Crystal	Space group	Functional	Remark	Mixing enthalpy with respect to Cm CaPbHgO$_{2}$Cl$_{2}$ and Cm CaSnHgO$_{2}$Cl$_{2}$ [meV atom⁻¹]
Ca$_{3}$Sn$_{2}$PbHg$_{3}$O$_{6}$Cl$_{6}$	Cm	WC	doubtful: it includes the strain energy of another functional's geometry	-2.496